{"formula": "Ti2Ir", "sg": "I4/mcm", "xc": "r²SCAN+SOC", "volume per atom [A^3/atom]": 16.9}
{"formula": "Sr2GaSn", "sg": "Amm2", "xc": "HSE06", "electronic density of states near the Fermi level (within about 0.2 eV) [states/eV per atom]": 0.273, "Fermi-surface average of vF [10⁵ m/s]": 4.882}